First-principles data

At the r²SCAN level, the Ta-H pair (Ta on Cu's site and interstitial H) in Cu (Fm-3m) (108-site supercell, 3.21 Å apart, sharing 3 host neighbours, H beside 6 Cu) shows a closest H-Cu contact of 1.80 Å.